Cd1 La2 S4 (Fd$\bar{3}$m)
functional: revTPSS
formation enthalpy: -1.7 eV per atom

C3 La2 V2 (C2/m)
functional: RPA@r²SCAN
formation enthalpy: -0.3 eV per atom

Co2 Mo1 Ni1 (I$\bar{4}$m2)
functional: SevenNet-l3i5 (machine-learned potential)
formation enthalpy: -0.1 eV per atom

CsPuCO5 (P63/mmc)
functional: mBEEF
remark: doubtful: it includes the strain energy of another functional's geometry
formation enthalpy: -2.5 eV per atom

AlB4N5 (Imm2)
functional: RPA@r²SCAN
formation enthalpy: -1.2 eV per atom

Ag1 Cl6 Sr1 (R$\bar{3}$m)
functional: HSE06
remark: doubtful: it includes the strain energy of another functional's geometry
formation enthalpy: -0.9 eV per atom

S4 Te4 V3 W1 (P$\bar{6}$m2)
functional: rev-vdW-DF2
formation enthalpy: -0.6 eV per atom

BaSrCdLaTe4 (P2/m)
functional: MS0
remark: doubtful: it includes the strain energy of another functional's geometry
formation enthalpy: -1.4 eV per atom